First-principles data

freestanding (101)-oriented tetragonal ZrO2 (P42/nmc) thin film with a thickness of 6 cation layers, indexed on a 3.6 × 3.6 × 5.2 Å cell, bare, doped with 1 Ge for Zr per 45 Å² cell, dopants in the outermost cation layer by r²SCAN on r²SCAN+rVV10 geometries (remark: not checked against measurements) -> energy of solution of germanium from rutile GeO2, forming monoclinic ZrO2 0.256 eV per Ge, dopant-induced shift in the vacuum-level step ΔE_vac (dopant side minus far side) 0.01 eV
amorphous In-Ga-Zn oxide (In:Ga:Zn = 1:2:1), O atom (neighbours Ga at 1.86 Å (which has 5 O), Zn at 1.88 Å (4 O), In at 2.20 Å (5 O); 3.08 Å from the defect) at an O vacancy (charge 0; the missing O was bonded to 3 In; nearest metals In at 1.8 Å, In at 2.0 Å, In at 2.6 Å, Ga at 3.4 Å and Ga at 4.0 Å) by r²SCAN with half a core hole (remark: such values missed their lab check; a learned potential made the glass; includes a lasting rearrangement of the glass) -> chemical shift of the O K absorption edge onset vs. the same atom with the defect absent -0.32 eV, ΔE_centroid (O K-edge XAS, relative to the same atom without the defect) -0.01 eV
a-InGaZnO4 at a low density of 4.75 g/cm³, O vacancy holding one H (charge 0; as H on metal; the missing O was bonded to 1 In, 1 Ga and 1 Zn; nearest metals Zn at 1.7 Å, Ga at 1.9 Å, In at 2.8 Å, Ga at 3.2 Å and Zn at 3.7 Å) by HSE06 on r²SCAN geometries (remark: not checked against measurements; a learned potential made the glass; it may ionize in a larger cell; this form is never the stable one in HSE06) -> square root of the second central moment of the full EPR spectrum due to In, Ga and H hyperfine interactions 493.0 mT, root-mean-square width of the entire electron spin resonance spectrum arising from indium, gallium and hydrogen hyperfine interactions (neglecting the nucleus that broadens it most) 45.2 mT, unpaired-spin participation ratio relative to the cell size (about 170 atoms) 0.034
isolated neutral Te–Ta diatomic system, energies in the center-of-mass system, collision at zero impact parameter, lowest state found by scalar-relativistic ωB97M-V (remark: not checked against measurements; lacks spin-orbit coupling, which matters here) -> distance of closest approach r_0 at E = 1 eV 1.981 Å, distance of closest approach r_0 at E = 3 eV 1.913 Å, distance of closest approach r_0 at E = 10 eV 1.765 Å, distance of closest approach r_0 at E = 30 eV 1.551 Å, distance of closest approach r_0 at E = 100 eV 1.260 Å
SrTiO3 (amorphous), reaction Ti-O + H2O → Ti-OH + H-O of one molecule with one Ti-O bond, one representative 1.83 Å bond forming angles of 90°, 94° and 129° at O, with 5 O ligands on the attacked Ti and 2 Ti and 2 Sr on the leaving O by PBE0-D3(BJ) on r²SCAN+rVV10 geometries (remark: a learned potential made the glass; the attacked bond doesn't fully break) -> theoretical E_LUMO − E_HOMO at Γ for the TS cell 5.42 eV, theoretical E_g(Γ) of the product cell 5.48 eV
crystalline Si3Ge (P-4m2) with 7.5×10²⁰ cm⁻³ of Al impurities at 6.25% Ge-site occupancy, ordered alloy, periodically repeated neutral dopants, lattice constants fixed at the undoped r2SCAN values, no SOC by HSE06 on r²SCAN geometries (remark: this method missed its lab check) -> theoretical change in the gap between the host-like VBM and CBM on doping -0.066 eV
lone N ad-atom on Ru(0001) by r²SCAN+rVV10 (remark: the program warned about an electronic state) -> shortest adatom–Ru bond length at the saddle point of the hop with the lowest activation energy 1.84 Å, z_TS − z_top(clean) for the lowest-barrier hop 1.21 Å, Bader charge at the saddle point of the lowest-barrier hop -0.86 e, magnitude of the adatom's Hirshfeld magnetic moment (spin only) at the easiest hop's transition state 0.00 μB
Fe (#229), cleavage along a (110) plane doped with Cu at Fe sites, copper sheet concentration 4.55/nm², equivalent to 1 in every 4 primitive planar cells, neutral supercell, split at an interlayer distance of 1.97 Å and then relaxed, Cu on the exposed face by PBEsol -> Cu Bader charge -0.30 e, closest Cu-Fe contact 2.415 Å, signed perpendicular distance Δz of Cu above the outermost atom of the host 0.00 Å, μ(Cu) 0.13 μB
amorphous oxide of In and Ga in the atomic ratio 1:1, O atom (bonded to 3 In and 1 Ga at 2.03 to 2.29 Å), quenched sample no. 1, free of defects by r²SCAN with semicore states (remark: such values missed their lab check; a learned potential made the glass) -> ¹⁷O C_Q -1.71 MHz
Si(110) slab (#227), relaxed 1×1 slab, 19.2 Å thick, cleaved across a 1.92 Å interlayer gap by r²SCAN -> electron work function 5.2 eV [observed: Si (phase not stated): work function 4.85 eV (clean surface in vacuum)]
wurtzite GaN (P63mc), B on Ga's site next to interstitial H, charge +1, Cs symmetry, local vibrational mode: the highest of 13, mainly a stretch of N-H by HSE06 at r²SCAN's lattice -> harmonic frequency 3587 cm-1
non-crystalline HfO2 with 6.7 surface OH groups per square nanometer, reaction C4H9S* → C4H8 + S* + H* at a full inhibitor layer of butanethiol (bound by BuSH + OH* → C4H9S* + H2O; 3.3 per nm²), simulation cell cross-section 1.19 nm² by transition-state theory on r²SCAN+rVV10 (remark: this method missed its lab check on layers' densities and losses; one patch of a glass that a learned potential made; with estimated vibrations) -> log10 of the site-normalised net rate (s⁻¹) at 150 °C, parallel reactions not considered -10.5, log10 of the site-normalised net rate (s⁻¹) at 250 °C, parallel reactions not considered -6.1, log10 of the site-normalised net rate (s⁻¹) at 350 °C, parallel reactions not considered -3.1, log10 of the site-normalised net rate (s⁻¹) at 450 °C, parallel reactions not considered -0.9